With r2SCAN+D4, we obtain for Mo2BTeSe4 [P3m1] an effective hole mass m$_h$* along the direction of smallest mass of 0.80 m_0, a splitting between the top two valence bands at the VBM of 0.13 eV and a mean in-plane effective mass of holes m$_h$* of 0.80 m_0.
Calculations on MgGa$_2$SiN$_4$ [#121] with a calculation of effective masses (r2SCAN on HSE06's structure, without spin-orbit coupling) yield an effective hole mass m$_h$* along the direction of smallest mass of 0.83 m_0, a hole effective mass in the heaviest direction of 1.64 m_0, a splitting between the top two valence bands at the VBM of 0.66 eV, a smallest vertical gap to the next band up among states near the conduction band edge of 0.55 eV and a minimum splitting between the top two valence bands near the VBM of 0.48 eV.
Calculations on CuTe$_2$I [#14] with a calculation of effective masses (r2SCAN on HSE06+D3's structure, without spin-orbit coupling) yield an effective hole mass m$_h$* along the direction of smallest mass of 0.93 m_0, a hole effective mass in the heaviest direction of 2.08 m_0, a splitting between the top two valence bands at the VBM of 0.25 eV, a smallest vertical gap to the next band up among states near the conduction band edge of 0.02 eV and a minimum splitting between the top two valence bands near the VBM of 0.00 eV.
With a calculation of effective masses (r2SCAN on HSE06's structure, without spin-orbit coupling), we obtain for Li$_4$CaP$_2$ [#166] an effective hole mass m$_h$* along the direction of smallest mass of 0.43 m_0, a hole effective mass in the heaviest direction of 1.78 m_0, a splitting between the top two valence bands at the VBM of 0.00 eV, a smallest vertical gap to the next band up among states near the conduction band edge of 1.11 eV and a minimum splitting between the top two valence bands near the VBM of 0.00 eV.
Calculations on LaFe$_3$O$_6$ [#12] with r2SCAN+U yield an effective hole mass m$_h$* along the direction of smallest mass of 2.41 m_0 and a splitting between the top two valence bands at the VBM of 0.00 eV.
Calculations on Mg$_4$P$_2$Te [#166] with a calculation of effective masses (r2SCAN on HSE06's structure, without spin-orbit coupling) yield an effective hole mass m$_h$* along the direction of smallest mass of 0.23 m_0, a hole effective mass in the heaviest direction of 1.89 m_0, a splitting between the top two valence bands at the VBM of 0.12 eV, a smallest vertical gap to the next band up among states near the conduction band edge of 0.63 eV and a minimum splitting between the top two valence bands near the VBM of 0.03 eV.
Calculations on SrCdGe2O6 [R3] with a calculation of effective masses (r2SCAN on HSE06's structure, without spin-orbit coupling) yield an effective hole mass m$_h$* along the direction of smallest mass of 2.11 m_0, a hole effective mass in the heaviest direction of 10.18 m_0, a splitting between the top two valence bands at the VBM of 0.28 eV, a smallest vertical gap to the next band up among states near the conduction band edge of 3.95 eV and a minimum splitting between the top two valence bands near the VBM of 0.03 eV.
With a calculation of effective masses (r2SCAN on HSE06's structure, without spin-orbit coupling), we obtain for KLiO [#129] an effective hole mass m$_h$* along the direction of smallest mass of 1.91 m_0, a hole effective mass in the heaviest direction of 34.69 m_0, a splitting between the top two valence bands at the VBM of 0.00 eV, a smallest vertical gap to the next band up among states near the conduction band edge of 1.20 eV and a minimum splitting between the top two valence bands near the VBM of 0.00 eV.